Calculated properties

We ran PBE on a substitutional Mg dopant (Mg_Ga) in α-gallium (substituted fraction x = 1/32) and found that its electronic DOS in a window of about ±0.4 eV centered on the Fermi energy is 0.256 states/eV per atom.

When a (11-20) slab of ordered Cd0.5Hg0.5Te (R3m, no. 160) (4.7 Å thin film) is calculated with PBEsol, the calculated minimum vertical band gap is 1.576 eV.

We ran PET-OMat-S (machine-learned potential) on Mn4Co3NiAl4Si4 (P-43m, no. 215) and found that its V/N is 11.2 Å³/atom.

When a (010) slab of ordered GaAs0.2Sb0.8 (Cm, no. 8) (8.5 Å thin film) is calculated with PBEsol, the VBM depth below vacuum is 4.62 eV.